Relaxed structures from a DFT study of an O vacancy near the interface of amorphous La2O3 on amorphous HfO2

They can include metastable forms and reference structures, such as a clean host or a free molecule. Learned potentials proposed many of the starting structures, and made any amorphous part.

A periodic cell (Hf80La72O267, charge -2), relaxed in HSE06:
419
Lattice="11 11 0 -11 11 0 0 0 24.8596" pbc="T T T"
La -9.02 9.148 0.137
La 1.977 9.171 0.113
La 1.19 4.668 0.314
O 4.427 6.158 0.295
La 1.2 15.671 0.3
O 4.429 17.155 0.304
Hf -1.332 7.123 0.358
O -2.721 13.168 0.365
O 8.293 13.181 0.371
Hf -1.326 18.113 0.369
O 0.573 7.408 0.884
La -3.421 10.535 0.899
La 7.595 10.528 0.916
O -10.268 10.825 0.88
O 0.732 10.849 0.874
O 0.58 18.379 0.904
La -6.617 12.933 1.091
La 4.4 12.932 1.098
O 0.326 2.998 1.493
La -3.394 4.362 1.484
O -2.174 8.506 1.459
O 0.32 14.014 1.493
La -3.409 15.347 1.493
O -2.166 19.507 1.454
O -5.11 8.59 1.58
O 5.901 8.588 1.571
O -1.459 5.598 1.691
O -1.493 16.607 1.717
O -8.101 8.544 2.088
O 2.891 8.563 2.061
O -4.972 11.598 2.261
O 6.036 11.6 2.272
O 3.758 3.776 2.361
O 3.781 14.77 2.371
La 4.045 5.956 2.837
La 4.043 16.96 2.833
La -10.218 11.778 2.98
La 0.789 11.784 2.974
O -4.623 16.712 3.035
O -4.613 5.723 3.051
O -7.728 11.831 3.078
O 3.281 11.822 3.128
La -6.437 9.786 3.246
La 4.572 9.765 3.226
La 0.807 7.955 3.343
O -1.468 11.194 3.446
O 9.519 11.188 3.432
La -3.303 18.689 3.433
La 0.831 18.96 3.385
La -3.32 7.721 3.453
O -2.833 3.495 3.554
O -2.823 14.486 3.566
La -0.366 4.256 3.701
O 1.588 5.86 3.735
La -0.363 15.26 3.684
O 1.605 16.858 3.746
La -3.413 12.253 4.001
La 7.594 12.262 4.005
O 1.003 2.575 4.522
O -1.267 7.867 4.462
O -4.434 9.389 4.509
O 6.578 9.361 4.495
O -9.871 10.025 4.487
O 1.118 10.004 4.456
O 1.028 13.58 4.517
La -7.515 13.736 4.525
La 3.508 13.747 4.532
O -1.257 18.863 4.459
O 4.278 4.922 5.019
O 3.86 8.219 5.005
O 4.287 15.942 5.01
O -7.165 8.264 5.063
O -5.224 13.253 5.233
La -4.411 4.54 5.287
O 5.803 13.285 5.26
La -4.422 15.508 5.327
La -1.118 10.083 5.682
La 9.895 10.08 5.694
O -3.687 6.675 5.827
O -3.668 17.659 5.801
O -0.92 4.383 5.865
O -0.877 15.389 5.862
La 2.672 10.445 6.211
O -2.598 11.845 6.165
O 8.437 11.863 6.167
La 2.608 6.384 6.305
La -8.327 10.406 6.3
La 2.614 17.382 6.324
O 0.685 7.628 6.51
La 5.676 8.229 6.549
O 0.697 18.652 6.492
La -1.393 6.569 6.619
La -5.354 8.248 6.617
La -1.385 17.573 6.608
O -8.145 12.928 6.702
O 2.886 12.944 6.732
La 0.572 2.604 6.919
La 0.576 13.639 6.892
O 5.086 10.468 7.106
O 0.595 10.875 7.133
O -5.957 10.463 7.152
O -10.431 10.864 7.184
La -4.486 12.247 7.396
La 6.571 12.24 7.412
O 1.717 4.533 7.619
O 1.738 15.539 7.644
O -1.857 19.821 7.649
O -1.846 8.817 7.654
O 4.324 5.907 7.848
O 3.045 8.754 7.819
O -4.473 14.606 7.817
O 4.356 16.865 7.849
O -7.944 8.662 7.917
O 6.482 14.547 7.944
La -7.102 14.538 8.276
La 3.935 14.52 8.279
La 0.649 8.862 8.519
La 0.647 19.824 8.55
O -1.385 5.952 8.896
O -1.37 16.984 8.884
O -5.098 8.197 9.131
O 5.925 8.196 9.067
O 0.573 2.401 9.33
O 0.531 13.349 9.273
La 4.353 9.984 9.355
O -6.515 12.51 9.446
La -6.637 10.054 9.51
O -3.545 11.273 9.462
O 7.481 11.303 9.504
La -3.259 4.802 9.578
O 4.501 12.375 9.551
La -3.249 15.795 9.551
La -2.943 9.022 9.675
La 8.062 9.02 9.674
La 0.569 4.901 9.879
La 0.536 15.901 9.905
La 3.907 17.68 9.921
La 3.935 6.647 9.952
O 1.67 7.138 9.995
O 2.103 10.341 10.002
O -8.952 10.361 10.016
O 1.63 18.082 10.011
La -1.273 12.044 10.173
La 9.814 12.026 10.195
O 2.913 4.257 10.339
O -0.739 9.695 10.339
O 2.878 15.023 10.356
O -0.755 20.624 10.379
O -1.834 3.377 10.545
O -1.689 14.488 10.535
La 2.155 12.453 10.679
La -8.761 12.412 10.869
O -5.086 15.194 11.012
O 5.913 15.077 11.114
La -4.922 12.755 11.244
La 6.159 12.78 11.295
O -7.199 8.477 11.519
O 3.927 8.622 11.547
La 1.313 8.874 11.743
O -3.136 16.977 11.726
O -3.147 5.941 11.757
La 1.312 19.86 11.761
O -2.594 12.249 12.084
O 8.378 12.193 12.12
O 0.096 1.355 12.229
O 0.135 12.365 12.194
O 4.421 5.949 12.297
O 7.669 9.55 12.323
O -3.277 9.576 12.292
O 4.414 16.884 12.31
O 0.811 4.663 12.378
O -0.235 7.184 12.365
O 3.858 12.668 12.364
O 0.928 15.68 12.407
O -0.216 18.137 12.386
La 3.1 4.057 12.719
La 3.134 14.944 12.74
Hf -4.646 16.156 12.734
Hf -4.643 5.144 12.802
La -1.365 3.244 12.882
La -1.382 14.28 12.86
La -2.354 7.696 13.114
O -8.918 10.841 13.135
La -2.333 18.678 13.113
O 2.048 10.713 13.232
Hf -6.787 7.695 13.3
Hf 4.238 7.732 13.301
O 7.209 14.324 13.348
O -3.771 14.384 13.301
O 2.233 7.475 13.516
O -4.874 11.808 13.535
Hf -2.911 11.041 13.578
Hf 8.076 10.991 13.613
Hf -6.971 11.361 13.645
O 6.043 11.782 13.584
O 2.213 18.51 13.6
O -4.784 7.196 13.65
O 6.229 7.197 13.661
Hf 0.713 6.188 13.773
Hf 0.734 17.184 13.819
Hf 3.878 11.384 13.982
O -1.114 9.898 14.12
O 9.878 9.879 14.13
Hf 0.42 11.589 14.104
Hf 0.456 0.6 14.15
O -6.605 9.443 14.373
O 4.419 9.456 14.421
O -5.817 15.396 14.428
O -1.412 1.499 14.539
O -1.415 12.522 14.51
O 5.212 15.363 14.466
O 1.266 2.329 14.626
O 1.343 13.276 14.618
O -0.43 4.604 14.725
O -0.408 15.574 14.724
Hf -4.786 13.483 14.845
O 2.35 5.064 14.88
O -3.113 5.866 14.867
Hf 6.297 13.463 14.95
O 2.382 16.018 14.864
O -3.085 16.879 14.871
O -0.68 7.261 15.029
O -6.8 12.864 14.977
O -0.675 18.248 15.045
O 4.21 12.972 15.085
O -6.572 7.029 15.442
O 4.437 7.067 15.455
O -3.333 8.929 15.451
O 7.665 8.932 15.47
O -3.52 11.751 15.644
Hf -4.497 7.123 15.724
Hf 6.528 7.113 15.724
O 7.494 11.738 15.661
O 2.727 10.873 15.919
Hf 1.101 3.748 15.975
O -8.347 10.827 15.978
O -2.922 14.309 16.039
Hf 1.121 14.704 15.96
O -2.959 3.274 16.055
Hf 4.103 4.89 16.082
Hf -1.596 5.52 16.15
Hf -1.265 8.967 16.064
Hf 4.112 15.889 16.103
Hf -1.267 19.938 16.079
O -0.014 11.022 16.181
O 10.963 11.009 16.203
Hf -1.598 16.46 16.162
Hf -7.088 9.142 16.371
Hf 3.947 9.108 16.41
O -5.893 10.98 16.533
O 5.128 11.005 16.514
Hf -1.744 12.452 16.623
Hf 9.281 12.431 16.654
O 2.908 3.398 16.794
O -5.569 14.008 16.795
O 0.398 5.668 16.912
O 5.453 14.021 16.873
O 2.906 14.419 16.853
O 0.414 16.646 16.901
Hf -4.167 10.234 17.009
Hf 6.84 10.231 17.036
O -2.227 7.237 17.1
Hf -7.254 12.484 17.075
O -2.233 18.202 17.104
O -0.314 2.883 17.174
O -5.079 5.577 17.185
O -5.273 8.444 17.176
O 2.23 8.375 17.192
O 5.745 8.434 17.209
Hf 3.779 12.525 17.169
O -0.308 13.881 17.161
O -5.084 16.565 17.177
O 2.222 19.349 17.2
O -2.17 10.446 17.432
O 8.825 10.435 17.457
O 3.343 6.025 17.628
Hf -9.558 10.335 17.588
Hf 1.451 10.358 17.559
O 3.343 17.017 17.639
O -0.142 8.968 17.748
Hf -3.906 14.628 17.805
O -0.153 19.944 17.768
Hf 7.121 14.651 17.853
O -2.259 4.902 18.019
O -2.276 15.878 18.035
O -9.143 12.366 18.066
O 1.861 12.374 18.059
O -3.081 12.814 18.191
O 7.927 12.821 18.215
Hf 1.444 6.608 18.308
O -7.529 10.263 18.302
O 3.487 10.305 18.276
Hf 1.439 17.608 18.301
Hf 4.844 6.244 18.948
O 1.438 4.495 18.999
Hf -6.162 6.25 18.957
O -4.744 10.282 18.976
O 6.252 10.286 18.991
O 1.43 15.497 19.017
O -6.374 12.677 19.116
O 4.631 12.679 19.147
O -0.874 1.036 19.169
Hf 0.581 2.613 19.162
Hf -2.102 6.53 19.182
O -0.878 12.05 19.173
Hf 0.572 13.626 19.167
Hf -2.108 17.512 19.182
O -2.511 8.509 19.268
O 8.483 8.497 19.27
Hf -1.144 10.016 19.337
Hf 9.857 9.999 19.359
O -4.145 6.526 19.605
O -10.07 10.29 19.614
O 0.935 10.301 19.581
O -4.15 17.519 19.618
O -0.134 6.954 19.657
O -0.141 17.94 19.661
O 4.452 4.561 19.831
O -3.983 14.413 19.826
O 4.464 15.562 19.843
Hf -6.52 10.793 19.922
Hf 4.479 10.782 19.944
O 7.035 14.418 19.862
O 2.711 6.64 20.083
O -6.209 7.914 20.11
O 4.787 7.917 20.092
O 2.713 17.637 20.091
Hf -4.314 8.621 20.161
Hf 6.687 8.609 20.169
O -1.058 3.298 20.317
Hf -2.56 12.864 20.342
O -1.063 14.309 20.314
Hf 8.452 12.853 20.357
Hf 2.437 4.672 20.816
O 8.487 10.744 20.817
O -2.515 10.754 20.803
O 1.719 13.608 20.85
Hf -5.738 13.834 20.759
Hf 5.275 13.841 20.79
Hf 2.437 15.671 20.822
O 1.718 2.617 20.851
O -7.825 9.647 21.191
O 3.162 9.639 21.156
O -1.928 5.863 21.298
O -0.65 9.115 21.264
O -1.928 16.855 21.308
O -0.649 20.102 21.28
O 5.737 9.944 21.413
O -5.252 9.959 21.404
O 0.651 5.203 21.509
Hf -9.757 9.933 21.508
Hf 1.236 9.938 21.484
O 0.655 16.199 21.523
O -6.873 12.057 21.646
O -4.284 12.698 21.628
O 6.718 12.686 21.646
O 4.131 12.048 21.658
Hf 3.618 7.64 21.848
O -3.437 7.939 21.819
O 7.567 7.936 21.825
Hf -0.176 7.014 21.944
Hf -7.383 7.637 21.856
Hf -0.178 18.01 21.947
O -7.258 14.5 22.015
O 3.74 14.495 22.025
Hf -0.882 4.033 22.273
Hf -0.888 15.03 22.275
O -4.872 15.239 22.307
O 6.128 15.237 22.316
O -1.901 2.19 22.421
O 1.546 8.116 22.437
O -1.907 13.191 22.412
Hf -3.633 5.942 22.518
Hf -2.422 9.559 22.54
Hf -3.636 16.936 22.52
O 1.547 19.105 22.45
O 3.004 5.837 22.578
Hf 8.583 9.551 22.556
O 3.005 16.831 22.59
O -5.612 6.676 22.71
O 5.387 6.681 22.701
O -9.907 11.446 22.695
O 1.104 11.434 22.696
Hf -8.509 13.015 22.808
Hf 2.491 13.008 22.816
Hf -6.011 10.703 23.114
Hf 5.007 10.708 23.13
O 0.642 3.12 23.377
O -2.593 4.391 23.423
O -1.294 8.067 23.379
O 0.646 14.113 23.375
O -2.596 15.386 23.428
O -1.287 19.062 23.393
Hf -3.741 13.567 23.491
Hf 7.272 13.566 23.503
Hf 4.514 4.763 23.612
Hf 4.518 15.763 23.621
O -0.372 5.742 23.669
O -6.889 8.81 23.665
O 4.113 8.817 23.654
O -0.377 16.734 23.68
O -4.308 9.429 23.84
O 6.699 9.433 23.843
O -1.919 10.72 23.982
O 9.08 10.725 23.99
O -7.627 11.584 24.119
O 3.385 11.581 24.131
O -4.939 11.976 24.185
O 6.071 11.98 24.206
O 3.076 3.39 24.364
O 3.082 14.384 24.374
O -3.577 6.614 24.465
O -3.581 17.613 24.463
La -0.512 1.42 24.578
La -0.526 12.426 24.575
Hf -5.311 7.741 24.662
Hf 5.688 7.737 24.656
O -5.136 14.626 24.773
O 5.872 14.627 24.782
